{"compound": "ordered Hf0.25Ti0.75O2", "space_group": "No. 21", "system": "12 GPa", "method": "GFN1-xTB (tight binding)", "atomic volume [Å³/atom]": 9.8}
{"compound": "cubic K3Sb", "method": "GGA-PBEsol", "lowest q = 0 optical phonon frequency ν_opt (minus sign if imaginary) [1/cm]": 61.96}
{"compound": "ScNbO4", "space_group": "No. 31", "system": "-2% strain applied along the [001] axis", "method": "PET-OMat-S (machine-learned potential)", "E_strained − E_unstrained [meV per atom]": 3.123, "longitudinal stress in uniaxial tension (+) or compression (−) [GPa]": -4.112}
{"compound": "Sn2P", "space_group": "No. 141", "method": "GGA-PBE", "DOS near EF (about ±0.2 eV) [states/eV per atom]": 0.395}
{"compound": "AuCo4Al5", "space_group": "No. 8", "method": "GGA-PBEsol", "atomic volume [Å³/atom]": 13.3}
{"compound": "ordered Hg0.5Zn0.5Te", "space_group": "No. 115", "system": "-3% strain applied along the [001] axis", "method": "Stillinger-Weber (force field)", "remark": "without LO-TO splitting", "highest-frequency Γ mode without LO–TO splitting [1/cm]": 262}
{"compound": "alpha-B", "space_group": "R-3m", "method": "PBE0@PBE", "calculated bandgap [eV]": 2.53, "lab value": "B (phase not stated): band gap = 1.6 eV (298 K, indirect)"}
{"compound": "InSbSeTe2", "system": "atomically thin sheet", "method": "GGA-PBEsol", "remark": "doubtful: it includes the strain energy of another functional's geometry", "ΔEf [eV atom⁻¹]": -0.21}
{"compound": "ordered Ge0.5Si0.5O2", "space_group": "No. 150", "system": "-1.6% (0001) biaxial strain", "method": "r²SCAN", "calculated bandgap [eV]": 4.64}
{"compound": "ordered SnSe1.5S0.5", "space_group": "No. 166", "method": "MACE-MPA-0 (machine-learned potential)", "ΔEf [eV atom⁻¹]": -0.37}
{"compound": "GaBP2", "space_group": "P-4m2", "method": "r2SCAN+D3(BJ)", "CBM effective mass [mₑ]": 0.26}
{"compound": "YSc2N3", "space_group": "No. 164", "method": "SevenNet-l3i5 (machine-learned potential)", "lowest q = 0 optical phonon frequency ν_opt (minus sign if imaginary) [1/cm]": 86.74}